Calculated properties

Calculations on interstitial Co in zinc-blende AlP in F-43m with DD-RSH-CAM (remark: a lower state may be missing; less sure for a partly filled d or f shell; this method missed its lab check) yield a transition level above valence band (+2/+1) of 0.93 eV and a transition level below conduction band (+2/+1) of 1.56 eV.